DFT results

Within CCSD(T)//ωB97X-D3(BJ), gaseous IBr (name: iodine monobromide) (remark: not checked against measurements; probably a little low, as the bonds to iodine come out too short) is found to have a vertical electron affinity (VEA) of 1.36 eV and a vertical electron detachment energy of the anion of 3.15 eV.
Within CCSD(T)//ωB97X-D3(BJ), gaseous RuCl (name: ruthenium monochloride) (remark: not checked against measurements; includes a large, rough spin-orbit shift; not a one-electron transition, so may not be a spectrum's first strong band) is found to have a vertical electron affinity (VEA) of 1.52 eV and a vertical electron detachment energy of the anion of 1.64 eV.
gaseous SnI4 (name: tin tetraiodide) was studied in ωB97M-V//ωB97X-D3(BJ) (remark: not checked against measurements; probably a little low, as the bonds to iodine come out too short), where its vertical electron affinity (VEA) equals 1.76 eV and its vertical electron detachment energy of the anion equals 2.97 eV.
gaseous V(vinyl)Cl3 (name: trichloro(vinyl)vanadium) was studied in ωB97M-V//ωB97X-D3(BJ) (remark: not checked against measurements), where its vertical electron affinity (VEA) equals 3.12 eV and its vertical electron detachment energy of the anion equals 4.06 eV.
Within PBE0-D3(BJ)//ωB97X-D3(BJ), gaseous CCl2BrI (name: bromodichloroiodomethane) (remark: not checked against measurements) is found to have a vertical electron affinity (VEA) of 0.91 eV, an AEA of 1.89 eV and a vertical electron detachment energy of the anion of 2.79 eV.
gaseous CoOI (name: iodooxocobalt) was studied in CCSD(T)//ωB97X-D3(BJ) (remark: not checked against measurements; probably a little low, as the bonds to iodine come out too short), where its vertical electron affinity (VEA) equals 2.81 eV and its vertical electron detachment energy of the anion equals 2.93 eV.
gaseous InMeI2 (name: diiodo(methyl)indium) was studied in r2SCAN-D4//ωB97X-D3(BJ) (remark: not checked against measurements; probably a little low, as the bonds to iodine come out too short), where its vertical electron affinity (VEA) equals 0.44 eV and its vertical electron detachment energy of the anion equals 2.54 eV.
gaseous Ir(OH) (name: hydroxoiridium) was studied in B2GP-PLYP-D3(BJ)//ωB97X-D3(BJ) (remark: not checked against measurements; spin-contaminated; not a one-electron transition, so may not be a spectrum's first strong band), where its vertical electron affinity (VEA) equals 1.20 eV.
gaseous ZrHF (name: fluorohydridozirconium) was studied in CCSD(T)//ωB97X-D3(BJ) (remark: not checked against measurements; spin-contaminated), where its vertical electron affinity (VEA) equals 0.94 eV, its AEA equals 0.99 eV and its vertical electron detachment energy of the anion equals 1.00 eV.
gaseous Co(OMe)2 (name: dimethoxocobalt) was studied in CCSD(T)//ωB97X-D3(BJ) (remark: not checked against measurements; spin-contaminated), where its vertical electron affinity (VEA) equals 0.92 eV, its AEA equals 1.18 eV and its vertical electron detachment energy of the anion equals 1.67 eV.
gaseous CaI2 (name: calcium diiodide) was studied in ωB97M-V//ωB97X-D3(BJ) (remark: not checked against measurements; probably a little low, as the bonds to iodine come out too short), where its vertical electron affinity (VEA) equals 0.91 eV and its vertical electron detachment energy of the anion equals 1.33 eV.
gaseous FeI2(CO)2 (name: dicarbonyldiiodoiron) was studied in r2SCAN-D4//ωB97X-D3(BJ) (remark: not checked against measurements; a ground state's spin is unsure; probably a little low, as the bonds to iodine come out too short), where its vertical electron affinity (VEA) equals 2.48 eV.